Computed values

ZrTiN2 [P2/m] was studied in GGA-PBEsol, where its density of states within about 0.4 eV of the Fermi energy equals 0.374 states/eV per atom.
Within GGA-PBEsol, a neutral Cu-on-Nb antisite in NbRuCuAl [Pmmm] (32-atom cell) is found to have a density of states within about 0.4 eV of the Fermi energy of 0.513 states/eV per atom.
Within DFT-LDA, Mo1 S8 Ta1 W2 [No. 187] is found to have a density of states within about 0.4 eV of the Fermi energy of 0.176 states/eV per atom.
Sn on the Al site (site 3 of 3) in Al6 Ta1 Ti1 [No. 65] (1-in-24 replacement) was studied in GGA-PBEsol, where its density of states within about 0.4 eV of the Fermi energy equals 0.294 states/eV per atom.